At the DD-PBE0 on HSE06 geometries level, Sc at the La position in hexagonal lanthanum oxide (spin-1/2 center with charge -1, near-Cs symmetry) (remark: the cell is far too small for this state) shows a net spin on all the La atoms of 0.51 electrons, a net spin on all the O atoms of 0.47 electrons and a net spin on all the Sc atoms of 0.01 electrons.